Computed values

With PBEsol, we obtain for tetragonal Sc5Ir4Sn (space group P4/m) a magnetization M of 0.00 μB/atom.
Calculations on triclinic SrZnMn(PO4)2 (space group P-1) with r2SCAN+U yield a magnetization M of 0.00 μB/atom.
Calculations on the (13-3) surface of Cu2SiTeSe2 (space group Cc) with r2SCAN+rVV10 (remark: may be polar) yield a surface energy γ of 0.53 J/m².
With r2SCAN+rVV10, we obtain for AsPSe3 (space group P21/c) an atomic volume of 25.8 Å³/atom.
With r2SCAN+U, we obtain for tetragonal CrSnAsO6 (space group P42nm) a ΔHf of -1.85 eV atom⁻¹.
Calculations on monoclinic Zn2Sb(BO3)3 (space group C2/c) with DD-r2SCANH with spin-orbit coupling yield a theoretical bandgap of 5.85 eV.
Calculations on PtSbAs (space group Pnma) with LDA yield a K0 of 94 GPa.
Calculations on double perovskite La2MgZrO6 with HSE06 yield a theoretical bandgap of 5.94 eV.